Simulation summary

HCl on NiSi<sub>2</sub>(111) with Si termination and an Cl precoverage of 9.5 per nm² (1.15 nm² cell) was studied in rev-vdW-DF2 (remark: the surface itself rearranges), where its intramolecular Cl–H bond length of the adsorbed species equals 1.30 Å.